Calculated properties

ZnCo3(11-20) surface (P-6m2, hexagonal), 7.5 Å thick film / r2SCAN+rVV10 / work function φ: 4.5 eV
Hf3S4Se2, Y substituting for Hf in a sheet, 1 in 12 / GGA-PBEsol (remark: doubtful) / work function φ: 6.3 eV
Mg7In2 (P-31m), (10-10) surface, 9.5 Å film / GGA-PBEsol / work function φ: 3.6 eV
InAuSc(10-10) surface (P-62m, hexagonal), 11.0 Å thick film / HSE / work function φ: 4.4 eV
AgHf6Sb2(10-10) surface (P-62m, hexagonal), 20.0 Å thick film / GGA-PBEsol / work function φ: 4.1 eV
Cr4Mo(101) surface (I4/m, tetragonal), 10.6 Å thick film / DFT-LDA / work function φ: 4.2 eV
Ru2Rh2NiAl5, (110) film, about 8 Å thick, with Pt for the outermost Ru / DFT-LDA / work function φ: 5.0 eV
Rh2MnSc(110) surface (Fm-3m, cubic), 4.4 Å thick film / HSE (remark: doubtful) / work function φ: 3.9 eV
Pd12W(001) surface (Im-3, cubic), 7.3 Å thick film / BLYP / work function φ: 4.6 eV
W2Zr2C3(11-20) surface (R-3m, rhombohedral), 6.3 Å thick film / HSE / work function φ: 3.3 eV
La2GaAl5 (Amm2), (010) surface, 16.5 Å film / r2SCAN+SOC / work function φ: 3.5 eV
Ti2BN(001) surface (Cmcm, orthorhombic), 9.0 Å thick film / HISS / work function φ: 3.3 eV